{"compound": "Tl2Zn(SeO4)2·6H2O", "space_group": "P21/c, #14", "method": "r2SCAN + SOC", "spin-splitting energy ΔE (VB) [meV]": 0.00, "valence-band spin-splitting constant [eV Å]": 0.00, "conduction band spin-splitting energy [meV]": 0.00, "CB spin-splitting coefficient α [eV Å]": 0.00}
{"compound": "calcite-type scandium borate", "space_group": "R-3c, #167", "method": "r2SCAN + SOC", "spin-splitting energy ΔE (VB) [meV]": 0.00, "valence-band spin-splitting constant [eV Å]": 0.00, "conduction band spin-splitting energy [meV]": 0.00, "CB spin-splitting coefficient α [eV Å]": 0.00}
{"compound": "KRbSSe", "space_group": "P3m1, #156", "method": "r2SCAN + SOC", "spin-splitting energy ΔE (VB) [meV]": 0.00, "conduction band spin-splitting energy [meV]": 1}
{"compound": "RbNaIn2Br4", "space_group": "P2/m", "method": "r2SCAN + SOC", "spin-splitting energy ΔE (VB) [meV]": 0.00, "valence-band spin-splitting constant [eV Å]": 0.00, "conduction band spin-splitting energy [meV]": 0.00, "CB spin-splitting coefficient α [eV Å]": 0.00}
{"compound": "GeS3Sr", "space_group": "C2/m, #12", "method": "r2SCAN + SOC", "spin-splitting energy ΔE (VB) [meV]": 0.00, "valence-band spin-splitting constant [eV Å]": 0.00, "conduction band spin-splitting energy [meV]": 0.00, "CB spin-splitting coefficient α [eV Å]": 0.00}
{"compound": "CuF6K", "space_group": "R-3m, #166", "method": "r2SCAN + SOC", "spin-splitting energy ΔE (VB) [meV]": 0.00, "valence-band spin-splitting constant [eV Å]": 0.00, "conduction band spin-splitting energy [meV]": 0.00, "CB spin-splitting coefficient α [eV Å]": 0.00}
{"compound": "Ag2TeI4", "space_group": "I4/m", "method": "r2SCAN + SOC", "spin-splitting energy ΔE (VB) [meV]": 0.00, "valence-band spin-splitting constant [eV Å]": 0.00, "conduction band spin-splitting energy [meV]": 0.00, "CB spin-splitting coefficient α [eV Å]": 0.00}
{"compound": "C15H11NO2", "space_group": "P-1, #2", "method": "r2SCAN + SOC", "spin-splitting energy ΔE (VB) [meV]": 0.00, "valence-band spin-splitting constant [eV Å]": 0.00, "conduction band spin-splitting energy [meV]": 0.00, "CB spin-splitting coefficient α [eV Å]": 0.00}
{"compound": "Rb2CdP2Se6", "space_group": "P21/c", "method": "r2SCAN + SOC", "spin-splitting energy ΔE (VB) [meV]": 0.00, "valence-band spin-splitting constant [eV Å]": 0.00, "conduction band spin-splitting energy [meV]": 0.00, "CB spin-splitting coefficient α [eV Å]": 0.00}
{"compound": "Br6Li4Sr", "space_group": "Cmcm, #63", "method": "r2SCAN + SOC", "spin-splitting energy ΔE (VB) [meV]": 0.00, "valence-band spin-splitting constant [eV Å]": 0.00, "conduction band spin-splitting energy [meV]": 0.00, "CB spin-splitting coefficient α [eV Å]": 0.00}
{"compound": "SrInAsO", "space_group": "P63mc", "method": "r2SCAN + SOC", "spin-splitting energy ΔE (VB) [meV]": 0.00, "conduction band spin-splitting energy [meV]": 0.00, "CB spin-splitting coefficient α [eV Å]": 0.32}
{"compound": "C15H10BrClO3S", "space_group": "P-1", "method": "r2SCAN + SOC", "spin-splitting energy ΔE (VB) [meV]": 0.00, "valence-band spin-splitting constant [eV Å]": 0.00, "conduction band spin-splitting energy [meV]": 0.00, "CB spin-splitting coefficient α [eV Å]": 0.00}
{"compound": "C8H5CrNO3", "space_group": "P21/c, #14", "method": "r2SCAN + SOC", "spin-splitting energy ΔE (VB) [meV]": 0.00, "valence-band spin-splitting constant [eV Å]": 0.00, "conduction band spin-splitting energy [meV]": 0.00, "CB spin-splitting coefficient α [eV Å]": 0.00}
{"compound": "GeMg3N4Sr", "space_group": "I41/a, #88", "method": "r2SCAN + SOC", "spin-splitting energy ΔE (VB) [meV]": 0.00, "valence-band spin-splitting constant [eV Å]": 0.00, "conduction band spin-splitting energy [meV]": 0.00, "CB spin-splitting coefficient α [eV Å]": 0.00}
{"compound": "HfTiRh2Bi2", "space_group": "Pm", "method": "r2SCAN + SOC", "spin-splitting energy ΔE (VB) [meV]": 0.00, "conduction band spin-splitting energy [meV]": 0.00, "CB spin-splitting coefficient α [eV Å]": 0.06}
{"compound": "CoO3Sc perovskite", "method": "r2SCAN + SOC", "spin-splitting energy ΔE (VB) [meV]": 0.00, "valence-band spin-splitting constant [eV Å]": 0.00, "conduction band spin-splitting energy [meV]": 0.00, "CB spin-splitting coefficient α [eV Å]": 0.00}
{"compound": "C24H20Cl2N4", "space_group": "P-1, #2", "method": "r2SCAN + SOC", "spin-splitting energy ΔE (VB) [meV]": 0.00, "valence-band spin-splitting constant [eV Å]": 0.00, "conduction band spin-splitting energy [meV]": 0.00, "CB spin-splitting coefficient α [eV Å]": 0.00}
{"compound": "AgBaBiCa", "space_group": "F-43m, #216", "method": "r2SCAN + SOC", "spin-splitting energy ΔE (VB) [meV]": 120, "valence-band spin-splitting constant [eV Å]": 1.8, "conduction band spin-splitting energy [meV]": 0.00}
{"compound": "AuK5O2Pd", "space_group": "P4/mmm, #123", "method": "r2SCAN + SOC", "spin-splitting energy ΔE (VB) [meV]": 0.00, "valence-band spin-splitting constant [eV Å]": 0.00, "conduction band spin-splitting energy [meV]": 0.00, "CB spin-splitting coefficient α [eV Å]": 0.00}
{"compound": "K3PS3", "space_group": "P213, #198", "method": "r2SCAN + SOC", "spin-splitting energy ΔE (VB) [meV]": 5, "conduction band spin-splitting energy [meV]": 1}
{"compound": "Pt2RaS4", "space_group": "P21/m, #11", "method": "r2SCAN + SOC", "spin-splitting energy ΔE (VB) [meV]": 0.00, "valence-band spin-splitting constant [eV Å]": 0.00, "conduction band spin-splitting energy [meV]": 0.00, "CB spin-splitting coefficient α [eV Å]": 0.00}
{"compound": "Si3As4", "space_group": "P-43m", "method": "r2SCAN + SOC", "spin-splitting energy ΔE (VB) [meV]": 5, "conduction band spin-splitting energy [meV]": 0.00}
{"compound": "Cu2MgP4", "space_group": "Fddd, #70", "method": "r2SCAN + SOC", "spin-splitting energy ΔE (VB) [meV]": 0.00, "valence-band spin-splitting constant [eV Å]": 0.00, "conduction band spin-splitting energy [meV]": 0.00, "CB spin-splitting coefficient α [eV Å]": 0.00}
{"compound": "inverse perovskite strontium lithium hydride", "method": "r2SCAN + SOC", "spin-splitting energy ΔE (VB) [meV]": 0.00, "valence-band spin-splitting constant [eV Å]": 0.00, "conduction band spin-splitting energy [meV]": 0.00, "CB spin-splitting coefficient α [eV Å]": 0.00}